First-principles data

r2SCAN+rVV10 gives epsilon-Ag₃Sn(100) surface [Pmmn, orthorhombic] (9.8-Å-thick slab) a computed E_g of 0.00 eV. In experiments on bulk Ag3Sn (Pmmn), the band gap is 0 eV (a metal, no gap).